Simulation summary

amorphous Ga-Zn mixed oxide with a molar Ga-to-Zn ratio of 1:2, Zn atom (with a share of the trapped electrons; neighbours O at 1.93, 1.95 and 2.47 Å; nearest metal Zn at 2.51 Å; 1.41 Å from the defect) at an O vacancy (charge 0; the missing O was bonded to 1 Ga and 3 Zn; nearest metals Zn at 1.4 Å, Zn at 1.8 Å, Zn at 1.8 Å, Ga at 3.2 Å and Zn at 3.2 Å) / HSE06 on r2SCAN geometries (remark: such values missed their lab check; a learned potential made the glass; includes a lasting rearrangement of the glass) / zinc-67 quadrupolar coupling C_Q 39.7 MHz / electric field gradient asymmetry parameter 0.45